According to WC, the (10-10) surface plane of HfZr2C3 (space group P-3m1, trigonal) (14.2 Å thick film) has a density of electronic states g(E) within roughly 0.2 eV on either side of the Fermi level of 0.360 states/eV per atom. At the DFT-PBEsol level, the (11-20) surface plane of Sr2CoCuP2 (space group P-6m2, hexagonal) (5.9 Å thick film) shows a density of electronic states g(E) within roughly 0.2 eV on either side of the Fermi level of 0.502 states/eV per atom, a spin polarisation in the vicinity of the Fermi level of 12.75 % and a maximum site-projected spin moment of 0.438 μB. At the DFT-r2SCAN level, SmTl3 (space group Pm-3m, cubic) shows a density of electronic states g(E) within roughly 0.2 eV on either side of the Fermi level of 1.525 states/eV per atom, an average Fermi velocity of 3.220 10⁵ m/s, a spin polarisation in the vicinity of the Fermi level of 63.07 % and a maximum site-projected spin moment of 5.775 μB. At the DFT-PBEsol level, NbMoN (space group P3m1, trigonal) shows a density of electronic states g(E) within roughly 0.2 eV on either side of the Fermi level of 0.624 states/eV per atom, an average Fermi velocity of 5.488 10⁵ m/s, a G_VRH of 97.68 GPa, a VRH Young's modulus of 259.8 GPa, an elastic stiffness c11 of 378.6 GPa and an elastic stiffness c12 of 117.9 GPa. According to DFT-HSE06, Rb (space group I4/mmm, tetragonal) has a density of electronic states g(E) within roughly 0.2 eV on either side of the Fermi level of 0.786 states/eV per atom and an average Fermi velocity of 8.593 10⁵ m/s. At the vdW-DF-cx level, the (010) surface plane of PdIn2 (space group Fddd, orthorhombic) (12.3 Å thick film) shows a density of electronic states g(E) within roughly 0.2 eV on either side of the Fermi level of 0.444 states/eV per atom. According to r2SCAN+D3(BJ), the (100) surface plane of Ba4Sr4Ca5 (space group I4/m, tetragonal) (22.2 Å thick film) has a density of electronic states g(E) within roughly 0.2 eV on either side of the Fermi level of 1.337 states/eV per atom. According to DFT-PBEsol, the (010) surface plane of HfTi7N4 (space group Imm2, orthorhombic) (3.5 Å thick film) has a density of electronic states g(E) within roughly 0.2 eV on either side of the Fermi level of 0.851 states/eV per atom. According to HISS, a (010) film of BaSr2Ga2Si2 (approximately 12 Å thick, indexed in the unit cell of the ordered structure) has a density of electronic states g(E) within roughly 0.2 eV on either side of the Fermi level of 0.364 states/eV per atom. At the HISS level, the (010) surface plane of Hf2TaMoSi2 (space group Pmc21, orthorhombic) (16.5 Å thick film) shows a density of electronic states g(E) within roughly 0.2 eV on either side of the Fermi level of 0.275 states/eV per atom. At the DFT-PBEsol level, SnGe7C2 (space group I-4m2, tetragonal) (remark: doubtful) shows a density of electronic states g(E) within roughly 0.2 eV on either side of the Fermi level of 0.152 states/eV per atom. According to BEEF-vdW, the (110) surface of CeCu2In (space group Fm-3m) (9.4 Å film) has a density of electronic states g(E) within roughly 0.2 eV on either side of the Fermi level of 1.646 states/eV per atom, a spin polarisation in the vicinity of the Fermi level of 48.89 % and a maximum site-projected spin moment of 0.983 μB.